DFT results

When Ti2NF2Br in Pmmm is calculated with DFT (r2SCAN) (remark: doubtful: it includes the strain energy of another functional's geometry), the formation energy is -2.44 eV/atom.

We ran DFT-LDA on MgCoTi2O6 in R3 (remark: doubtful: it includes the strain energy of another functional's geometry) and found that its formation energy is -2.84 eV/atom.